{"compound": "hexagonal graphite (C)", "system": "substitutional P atom (site 1 of 2), 1 of 48 replaced", "method": "AM05", "remark": "doubtful", "total magnetic moment per cell [Bohr magnetons]": 0.256, "highest spin moment of any atom [Bohr magnetons]": 0.029}
{"compound": "CeAgZnAs2", "space_group": "P3m1", "system": "neutral Ce vacancy, simulation box of 30 atoms", "method": "r2SCAN", "remark": "doubtful: the moment doesn't fit the electron count, so bands are partly filled on this k-mesh", "total magnetic moment per cell [Bohr magnetons]": 2.444, "highest spin moment of any atom [Bohr magnetons]": 0.829}